compound & space group & system & theory & remark & result & observed \\
\hline
Ca2CdO3 & P-3m1 & substitutional Cl on the O site (next to 3 Ca and 3 Cd), on 1 of 12 sublattice sites & DFT (PBEsol) & doubtful: the moment doesn't fit the electron count, so bands are partly filled on this k-mesh & spectral reflectance at 589 nm 13.87 %; real refractive index (589 nm) 2.183; extinction coefficient at 589 nm 0.087; real refractive index (193 nm) 2.188; extinction coefficient at 193 nm 1.008 & - \\
C2Ge2Si3Sn & Pm & - & r2SCAN meta-GGA & - & spectral reflectance at 589 nm 39.12 %; real refractive index (589 nm) 3.841; extinction coefficient at 589 nm 1.343; real refractive index (193 nm) 1.380; extinction coefficient at 193 nm 2.709 & - \\
bcc Ag & - & - & MN12-L & - & spectral reflectance at 589 nm 95.47 %; real refractive index (589 nm) 0.110; real refractive index (193 nm) 1.122; extinction coefficient at 193 nm 1.073 & Ag (Fm-3m): refractive index 0.07 (at 650 nm, 298 K) \\
BrCl3Li4 & Pm-3m & substitutional Pb on the Li site (next to 6 Cl), on 1 of 32 sublattice sites & DFT (PBEsol) & - & spectral reflectance at 589 nm 10.24 %; real refractive index (589 nm) 1.935; extinction coefficient at 589 nm 0.093; real refractive index (193 nm) 2.572; extinction coefficient at 193 nm 0.295 & - \\
CsHg2TlSe4 & I222 & - & r2SCAN meta-GGA & doubtful: two programs disagree under PBEsol & spectral reflectance at 589 nm 28.47 %; real refractive index (589 nm) 3.273; extinction coefficient at 589 nm 0.211 & - \\
CaSb & P63/mmc & - & DFT (PBEsol) & - & spectral reflectance at 589 nm 16.12 %; real refractive index (193 nm) 1.103; extinction coefficient at 193 nm 2.327 & - \\
AgTa & Pm-3m & - & MN12-L & - & spectral reflectance at 589 nm 56.01 %; real refractive index (589 nm) 2.413; extinction coefficient at 589 nm 3.209; real refractive index (193 nm) 2.115; extinction coefficient at 193 nm 2.149 & - \\
Ga3HfNi4 & P4/mmm & - & DFT (PBEsol) & - & spectral reflectance at 589 nm 48.28 %; real refractive index (193 nm) 1.696; extinction coefficient at 193 nm 2.277 & - \\
cubic diamond (C) & - & substitutional Ni, on 1 of 54 sublattice sites & r2SCAN meta-GGA & - & spectral reflectance at 589 nm 17.23 %; real refractive index (589 nm) 2.419; extinction coefficient at 589 nm 0.008; real refractive index (193 nm) 2.849; extinction coefficient at 193 nm 0.220 & - \\
MnO4U & Imma & - & DFT (PBEsol) & - & spectral reflectance at 589 nm 24.73 %; real refractive index (589 nm) 2.567; extinction coefficient at 589 nm 0.959; real refractive index (193 nm) 1.888; extinction coefficient at 193 nm 1.203 & - \\
AuIn2Mg2PdZr2 & P-4m2 & - & DFT (PBEsol) & - & spectral reflectance at 589 nm 46.05 %; real refractive index (589 nm) 3.125; extinction coefficient at 589 nm 2.481; real refractive index (193 nm) 1.161; extinction coefficient at 193 nm 2.506 & - \\
O8TiZr5 & Cmmm & - & DFT (PBEsol) & - & spectral reflectance at 589 nm 66.76 %; real refractive index (589 nm) 1.962; extinction coefficient at 589 nm 3.852; real refractive index (193 nm) 2.246; extinction coefficient at 193 nm 0.645 & - \\
AlGaPt6 & P4/mmm & - & r2SCAN meta-GGA & - & spectral reflectance at 589 nm 60.01 %; real refractive index (589 nm) 4.904; extinction coefficient at 589 nm 3.768; real refractive index (193 nm) 1.721; extinction coefficient at 193 nm 1.605 & - \\
D03 WTa3 & Fm-3m & - & MS-PBEl & doubtful & spectral reflectance at 589 nm 49.60 %; real refractive index (589 nm) 2.966; extinction coefficient at 589 nm 2.795; extinction coefficient at 193 nm 3.658 & - \\
Au12InSi & R-3 & - & DFT (PBEsol) & - & spectral reflectance at 589 nm 67.44 %; real refractive index (589 nm) 1.457; extinction coefficient at 589 nm 3.445; real refractive index (193 nm) 1.718; extinction coefficient at 193 nm 1.724 & - \\
AgGa2InS4 & I4/m & - & r2SCAN meta-GGA & - & spectral reflectance at 589 nm 23.77 %; real refractive index (193 nm) 2.018; strong-absorption edge at α = 10 × 10⁴ cm⁻¹ 1.482 eV & - \\
Ag3Ba2Ge2In2Li & Pmm2 & - & r2SCAN meta-GGA & - & spectral reflectance at 589 nm 56.68 %; real refractive index (589 nm) 1.559; extinction coefficient at 589 nm 2.802; real refractive index (193 nm) 1.027; extinction coefficient at 193 nm 1.680 & - \\
Ag4S3Se2Te & C2/m & - & BEEF-vdW & - & spectral reflectance at 589 nm 46.84 %; real refractive index (589 nm) 2.963; extinction coefficient at 589 nm 2.567; real refractive index (193 nm) 1.178; extinction coefficient at 193 nm 1.509 & - \\
In2GaN3 & P31m & neutral N vacancy (next to 1 Ga and 3 In), 36-atom cell & r2SCAN meta-GGA & - & spectral reflectance at 589 nm 21.23 %; real refractive index (589 nm) 2.673; extinction coefficient at 589 nm 0.286; real refractive index (193 nm) 2.081 & - \\
CdSe & P42/mnm & - & DFT (PBEsol) & doubtful: the k-mesh, or the interpolation on it, may be too coarse & spectral reflectance at 589 nm 23.74 %; real refractive index (589 nm) 2.849; extinction coefficient at 589 nm 0.357 & CdSe (P63mc): refractive index 2.4 (at 4300 nm) \\
Hf3Ta3Zr2V & R3 & - & r2SCAN meta-GGA & - & spectral reflectance at 589 nm 54.45 %; real refractive index (589 nm) 2.483; extinction coefficient at 589 nm 3.110; real refractive index (193 nm) 1.307; extinction coefficient at 193 nm 2.510 & - \\
Al2Cu3NiTi2 & Pn-3m & - & DFT (PBEsol) & - & spectral reflectance at 589 nm 43.28 %; real refractive index (589 nm) 3.202; extinction coefficient at 589 nm 2.219; real refractive index (193 nm) 1.376; extinction coefficient at 193 nm 2.432 & - \\
Ag4S4SeTe & Cm & - & r2SCAN meta-GGA & - & spectral reflectance at 589 nm 34.83 %; real refractive index (589 nm) 2.812; extinction coefficient at 589 nm 1.652; real refractive index (193 nm) 1.377; extinction coefficient at 193 nm 1.683 & - \\
Pb3Se2SnTe2 & Imm2 & - & DFT (PBEsol) & - & spectral reflectance at 589 nm 69.17 %; real refractive index (589 nm) 5.167; extinction coefficient at 589 nm 5.387; real refractive index (193 nm) 1.409; extinction coefficient at 193 nm 1.746 & - \\
O4Pb3Pd & I4/mmm & - & DFT-LDA & - & spectral reflectance at 589 nm 42.33 %; real refractive index (589 nm) 3.918; extinction coefficient at 589 nm 1.729; real refractive index (193 nm) 1.206; extinction coefficient at 193 nm 2.037 & - \\
PdPt2Sc3Sn3 & P-62m & - & DFT (PBEsol) & - & spectral reflectance at 589 nm 54.67 %; real refractive index (589 nm) 3.806; extinction coefficient at 589 nm 3.238; real refractive index (193 nm) 1.472; extinction coefficient at 193 nm 2.403 & - \\
Al3Cu2In & Fmm2 & - & r2SCAN meta-GGA & - & spectral reflectance at 589 nm 72.36 %; real refractive index (589 nm) 3.339; extinction coefficient at 589 nm 5.431; real refractive index (193 nm) 0.521; extinction coefficient at 193 nm 2.152 & - \\
benitoite-type BaO9Si4 & - & substitutional In on the Si site (6-fold site), on 1 of 8 sublattice sites & TASK & - & spectral reflectance at 589 nm 2.816 %; real refractive index (589 nm) 1.396; extinction coefficient at 589 nm 0.070; real refractive index (193 nm) 1.630; extinction coefficient at 193 nm 0.001 & - \\
AgAlS2 & P3m1 & substitutional Ca on the Ag site, x_Ca = 25% & r2SCAN meta-GGA & - & spectral reflectance at 589 nm 15.29 %; real refractive index (589 nm) 2.274; extinction coefficient at 589 nm 0.132; real refractive index (193 nm) 2.461; extinction coefficient at 193 nm 1.865 & - \\
Au2CoY8 & C2/m & - & r2SCAN meta-GGA & - & spectral reflectance at 589 nm 51.29 %; real refractive index (589 nm) 2.717; extinction coefficient at 589 nm 2.915; real refractive index (193 nm) 1.300; extinction coefficient at 193 nm 1.612 & - \\
SZr & I41md & - & DFT-LDA & - & spectral reflectance at 589 nm 47.60 %; real refractive index (589 nm) 3.379; extinction coefficient at 589 nm 2.573; real refractive index (193 nm) 2.574; extinction coefficient at 193 nm 2.323 & - \\
CGaZr4 & P4/mcc & - & r2SCAN meta-GGA & - & spectral reflectance at 589 nm 54.88 %; real refractive index (589 nm) 2.616; extinction coefficient at 589 nm 3.180; real refractive index (193 nm) 2.066; extinction coefficient at 193 nm 2.327 & - \\